Calculated properties

Compound; Symmetry; System; Theory; Remark; Result
vacant Si site on the Si-terminated (111) facet of RhSi in the B20 structure; -; bulk-terminated, minimum-surface-energy termination; RPBE + transition-state theory with r2SCAN vibrations; "the same calculation in r2SCAN missed its lab check on pure metals' adatoms; this ideal face wouldn't be stable in equilibrium"; "log10 D_defect (cm²/s) at 300 °C -10.8; base-10 logarithm of the surface mass-transport coefficient δD in cm³ s⁻¹ at 100 °C, stoichiometric material -28.3; base-10 logarithm of the surface mass-transport coefficient δD in cm³ s⁻¹ at 300 °C, stoichiometric material -22.1; base-10 logarithm of the surface mass-transport coefficient δD in cm³ s⁻¹ at 400 °C, stoichiometric material -20.4"
F-adsorbed Cu(110) (θ = 5.6 F/nm², initially adsorbate-free surface); -; reaction HF(g) → F(surface) + 1/2 H2(g), surface unit cell of 0.72 nm²; rev-vdW-DF2//r2SCAN+rVV10; r2SCAN+rVV10 missed its lab check; cumulative average reaction energy up to this coverage, starting from zero -0.39 eV
MeCHO adsorbed on diamond(100)-(2×1), with one H on each dimer atom; -; not dissociated, surface concentration 0.99E14 cm-2; r2SCAN+rVV10; -; "net Bader charge of the adsorbate -0.01 e; adsorption-induced vacuum level shift -0.19 eV"
gas-phase reaction Ta(NEt)(NEtMe)3 → Ta(NEt)(NEtMe)2 + NEtMe; -; -; ωB97M-V//PBE0-D3(BJ); not checked against measurements; "bond dissociation enthalpy (BDE) at 298 K 379.3 kJ/mol; reaction Gibbs free energy at 298 K and 1 bar 315 kJ/mol; reaction Gibbs free energy at 500 K and 1 bar 270 kJ/mol; reaction Gibbs free energy at 700 K and 1 bar 226 kJ/mol"
BuSH adsorbed on bare Ir(111); -; not dissociated, surface concentration 0.98E14 cm-2; r2SCAN+rVV10; this method missed its lab check; adsorption energy (negative if bound) -1.95 eV
Al/1T-ZrS2 monolayer with one upper-face S monovacancy (one Al atom, no substrate); -; adsorption site on approach from below; r2SCAN+rVV10; -; "electrons lost by Al according to Bader charge analysis 1.03 e; local magnetic moment on the Al atom from Hirshfeld partitioning 0.01 Bohr magnetons; total spin moment of the cell 3 Bohr magnetons; nearest-neighbor Al–S distance 2.58 angstrom"
AlCl3 adsorbed on bare In0.5Ga0.5As(110); -; coverage 0.69 per nm², intact; rev-vdW-DF2//r2SCAN+rVV10; "the same calculation in r2SCAN+rVV10 missed its lab check; the alloy is an ordered stand-in"; E_ads (vs. ½ Al2Cl6) -1.28 eV
rutile O2Ti; P4_2/mnm, tetragonal; Be_Ti defect, μi = μi(pure element) for every species; rev-vdW-DF2 with HSE06 band edges; not checked against measurements; "energy of defect formation with the Fermi level at the gap centre 4.21 eV; preferred defect charge q with the electron chemical potential at mid-gap -2 e"
amorphous In-Ga oxide (In:Ga = 3:1); -; "In atom (with a share of the trapped electrons; neighbours O at 2.12, 2.14, 2.16 and 2.27 Å; nearest metal In at 2.86 Å; 4.28 Å from the defect) at interstitial H (charge -1; as a hydroxyl; nearest metals Ga at 2.4 Å, Ga at 2.5 Å, In at 2.7 Å, Ga at 2.8 Å and In at 3.0 Å)"; r2SCAN ΔSCF; "not checked against measurements; a learned potential made the glass; it may ionize in a larger cell; metals trap two of the electrons, and in HSE06 such forms are almost never as stable as charge +1; includes a lasting rearrangement of the glass; without the cell's charged background, about 0.2 eV higher per unit of positive charge"; EB(In 3d) − ⟨EB(In 3d, defect-free film)⟩ -0.17 eV
α-quartz GeO2; P3121; vacancy of O next to a vacancy of O, charge +1, spin 1/2, about C1 symmetry, nucleus: O with 2 Ge at 1.73 to 1.78 Å, 1.78 Å from the atom with the most spin, the lower in isotropic coupling's size of 2 such; HSE06; this charge is never the stable one; l = 1 component of the spin population in the atom's PAW sphere 0.070 electrons
ionization equilibrium [Fe(OH)(H2O)5]⁺ ⇌ H⁺ + [Fe(OH)2(H2O)3] + H2O in aqueous media; -; -; ωB97M-V/SMD//B3LYP-D4 with no outer waters and a literature proton hydration energy; "this method missed its lab check; the method's mean absolute error on like measurements is 4.1 log units"; "acid ionization constant (pK_a) at 25 °C 9.3; standard Gibbs energy of reaction (ΔrG°) at 25 °C 53.0 kJ/mol"
clean TiN(100) surface; -; "reaction Hthd → thd* + H* (by O-H scission, with the H going to the surface's N; Hthd = 2,2,6,6-tetramethyl-3,5-heptanedione (enol)), 1.78 nm² surface unit cell"; r2SCAN+rVV10; a structure isn't fully relaxed; "dTS(H–N) of the bond formed in the reaction 1.41 angstrom; dTS(O–H) of the bond cleaved in the reaction 1.15 angstrom; lower bound on ν_imag of the transition state 1157 cm⁻¹; zero-point vibrational energy (ZPVE) correction to the transition-state energy vs separated reactants -0.15 eV"
amorphous SiO2 with a surface F density of 4.1 nm⁻²; -; reaction F* + BuSH → SBu* + HF (BuSH = butanethiol), 1.45 nm² surface unit cell; optB88-vdW//r2SCAN+rVV10; "r2SCAN+rVV10 missed its lab check on barriers; one patch of a glass that a learned potential made; the slab has a lower form"; "Ea from the adsorbed state 1.81 eV; apparent barrier (transition state vs. separated reactants) 0.95 eV"
Ru(cyclo[C(CHCH3)CHCHCHCHCH])(chd) adsorbed on Ru(10-11); -; chd: 1,3-cyclohexadiene; r2SCAN+rVV10//rev-vdW-DF2; the same calculation in rev-vdW-DF2 missed its lab check; formation energy w.r.t. Ru(s) + CH4(g) + H2(g) 11.06 eV
wurtzite-structure GaN containing 25 at.% zinc and 25 at.% titanium relative to total cations; -; no applied stress, one SQS realization with cell contents Ga24Zn12Ti12N48, uniformly poled (one domain); r2SCAN+rVV10; this method missed its lab check; "piezoelectric tensor component d33 5.6 pm/V; piezoelectric tensor component d31 -2.5 pm/V; piezoelectric tensor component d15 -2.8 pm/V; film piezoelectric modulus d33,f under substrate clamping, along c 3.59 pm/V"
interstitial N at the Σ5 (310)[001] symmetric tilt grain boundary in RuAl with the CsCl structure; -; one segregated atom for every 0.84 nm² of boundary; PBEsol; not checked against measurements; Rice-Wang change in cleavage work per impurity atom (negative when embrittling), impurity at its minimum-energy site on either cleaved surface -1.44 eV
mono-F-terminated Si(111), one F per top-layer Si; -; etch step (*Si)3SiF + H(g) → (*Si)2SiHF + *Si• (H• breaking the Si-Si back bond), surface unit cell of 1.15 nm²; HSE06-D3(BJ)//r2SCAN+rVV10 with a ωB97M-V cluster correction; "r2SCAN+rVV10 missed its lab check on barriers; semilocal DFT tends to lower or remove radicals' barriers; the saddle may be that of another motion"; "intrinsic activation energy (relative to the adsorbed reactant) 0.06 eV; energy of the transition state relative to the isolated reactants 0.07 eV; overall activation energy, taken as the largest climb from any state to a later one 0.07 eV"
the gas-phase dissociative electron attachment e⁻ + CoO → Co + O⁻; -; -; CCSD(T)//ωB97X-D3(BJ); "not checked against measurements; some of this molecule's thresholds have a large triples correction"; thermochemical threshold at 0 K 3.10 eV
gaseous Hf(SiMe3)(NMe2)3; -; -; PBE0-D3(BJ); -; "dipole moment μ 2.67 D; ε_HOMO -5.65 eV; calculated HOMO–LUMO gap 5.30 eV; ZPVE 931.9 kJ/mol; S°(298 K) 681 J/(mol K); ω of the strongest IR band (harmonic) 2974 cm⁻¹"
the gas-phase dissociative ionization e⁻ + Sn(OEt) → Sn + OEt⁺ (rearranged) + 2 e⁻; -; -; B2GP-PLYP-D3(BJ)//ωB97X-D3(BJ); "not checked against measurements; an atom's spin-orbit lowering may be too small"; thermochemical threshold at 0 K 9.50 eV
non-crystalline In–Ga–Zn oxide with [In]:[Ga]:[Zn] = 3:1:2; -; "Zn atom (bonded to 4 O; 2.43 Å from the defect) at interstitial H (charge +1; as a hydroxyl; nearest metals Zn at 2.4 Å, In at 2.7 Å, In at 2.7 Å, In at 2.7 Å and Ga at 3.4 Å)"; r²SCAN; "such values missed their lab check; a learned potential made the glass; the sign means little, as η is near 1"; "⁶⁷Zn NMR quadrupolar coupling parameter C_Q -19.6 MHz; asymmetry parameter η of the electric field gradient tensor 0.94"
gaseous MoCl(CO)2⁺; -; triplet, cation of: dicarbonylchloromolybdenum; B2GP-PLYP-D3(BJ)//ωB97X-D3(BJ); "the singlet is spin-contaminated, so the true gap is probably about twice this; a ground state's spin is unsure"; ΔE(triplet → singlet) excluding zero-point energy 0.27 eV
electron-impact ion-pair formation from gas-phase MoOCl(NH2) yielding MoOCl⁺ and NH2⁻; -; -; ωB97M-V//ωB97X-D3(BJ); "not checked against measurements; a ground state's spin is unsure"; thermochemical threshold at 0 K 11.32 eV
gas-phase reaction BH2(OiPr) → BH3 + Me2CO; -; -; transition-state theory on ωB97M-V//PBE0-D3(BJ); "not checked against measurements; the saddle lies below the separated products"; "log10[k∞(200 °C)/s⁻¹] -6.3; log10[k∞(300 °C)/s⁻¹] -2.7; log10[k∞(400 °C)/s⁻¹] -0.2"
process AuBr3(g) + e⁻ → AuBr2⁺(g, rearranged) + Br(g) + 2e⁻; -; -; PBE0-D3(BJ)//ωB97X-D3(BJ); "not checked against measurements; a ground state's spin is unsure"; thermochemical threshold at 0 K 11.17 eV
6-atom Ta cluster on bare θ-TaN(0001), ending in Ta; -; adsorption only, no surface reaction; PBEsol; "the same calculation in r2SCAN+rVV10 missed its lab check; a larger cell may hold a lower, longer shape"; energy of the heaped or upright form less the flat-lying form -0.26 eV
wurtzite OZn; P6_3mc, hexagonal; V_O–N_O pair, in the lowest-lying minimum on its diffusion path; HSE06; "a rival form or path lies close; not checked against measurements"; "lowest principal value of the elastic dipole tensor for q = +1, EF = E_VBM (positive = expansive) 9.5 eV; elastic dipole P_mid (intermediate eigenvalue, positive for outward expansion of the crystal), charge +1, EF = VBM 12.0 eV; maximum eigenvalue of the elastic dipole tensor Pij for q = +1 and EF = E_VBM (positive = expansive) 12.9 eV"
amorphous In-Zn oxide (In:Zn = 1:3); -; "O atom (bonded to 1 In and 3 Zn; 3.28 Å from the defect) (the higher in shift of 2 such) at an O vacancy holding one H (charge -1; as H on metal; the missing O was bonded to 4 Zn; nearest metals Zn at 1.3 Å, Zn at 1.7 Å, Zn at 1.7 Å, Zn at 2.8 Å and In at 3.3 Å)"; r²SCAN; "not checked against measurements; a learned potential made the glass; it may ionize in a larger cell; metals trap two of the electrons, and in HSE06 such forms are almost never as stable as charge +1; includes a lasting rearrangement of the glass; without the cell's charged background, about 0.2 eV higher per unit of positive charge; with the core hole its sign may differ"; "O 1s XPS binding energy shift (initial-state approximation) referenced to the mean of all O sites in the defect-free film -0.37 eV; initial-state chemical shift of the O 1s XPS binding energy from the same atom's defect-free value -0.22 eV"
gas-phase dissociative ionization e⁻ + Si(OH)(OMe)3 → Si(OH)(OMe)2 + OCH3⁺ (rearranged) + 2 e⁻; -; -; r2SCAN-D4//ωB97X-D3(BJ); not checked against measurements; thermochemical threshold at 0 K 12.39 eV
SrAl2Si2; P-3m1; r2SCAN structure; r2SCAN + SOC + Boltzmann transport with a constant mean free path; "the same calculation in r2SCAN missed its lab check; the mean Hall coefficient's sign depends on the scattering that is assumed; so anisotropic that a polycrystal's value can lie far from the mean"; "ordinary Hall coefficient R0 at 295 K in a weak field parallel to a (negative for electron-like carriers) -36.9 ×10⁻¹⁰ m³/C; low-field ordinary Hall coefficient RH at 295 K for B ∥ c -30.2 ×10⁻¹⁰ m³/C; direction-averaged ordinary low-field Hall coefficient RH at 295 K (negative for electrons) -34.6 ×10⁻¹⁰ m³/C"
tetragonal O3PbTi; -; C_O defect, at the 2c position, 2 × Ti at ⟨d⟩ = 1.97 Å; HSE06; the host's gap is unsure; "transition level ε(2-/4+) measured from the VBM 1.85 eV; transition level ε(2-/4+) measured down from the CBM 1.30 eV"
Pt(acac)2 adsorbed on Si-terminated PtSi(011) (axes b < a < c); -; acac: acetylacetonate; rev-vdW-DF2; this method missed its lab check on binding energies; "harmonic free energy of adsorption at 10 Pa and 200 °C -0.73 eV; harmonic free energy of adsorption at 10 Pa and 300 °C -0.45 eV; harmonic free energy of adsorption at 10 Pa and 400 °C -0.17 eV"